DFT results

* Cs2Zn5Te6 [P-4m2]: r2SCAN+rVV10 mass density 5.53 g/cm3, E$_{compound}$ − E$_{competing}$ phases 109 meV atom⁻¹, cohesive energy E$_c$ 2.57 eV per atom
* Al$_4$Zn$_2$Cu$_3$Pd$_3$ (01$\bar{1}$4) surface [P$\bar{3}$m1, No. 164]: r²SCAN surface energy 1.33 J m⁻²
* magnesium indium telluride (MgIn$_2$Te$_4$) [I$\bar{4}$, No. 82]: PBEsol bulk modulus 25 GPa
* Pd$_4$YRaGe$_2$Si$_2$ [P4/mmm, No. 123]: r²SCAN mean atomic volume 20.1 A^3/atom
* molybdic oxide (MoO$_3$) [Pna2$_1$, No. 33]: r2SCAN+U theoretical bandgap energy 2.16 eV [lab value: MoO3 (Pnma): band gap 2.9 eV (direct)]
* HgCd3S4 [P-43m], (110) surface: r2SCAN+rVV10 surface energy 0.53 J m⁻²
* Ga$_2$CuIr [Fm$\bar{3}$m, No. 225]: r²SCAN mean atomic volume 13.7 A^3/atom
* Al$_2$TiSi (113) surface [P4$_2$/mmc, No. 131]: r²SCAN vacuum work function 4.11 eV